Computed values

[DFT-r2SCAN] triclinic KBaPb2Hf2TiTaS12 [P-1]: net spin moment = 0.00 Bohr magnetons per atom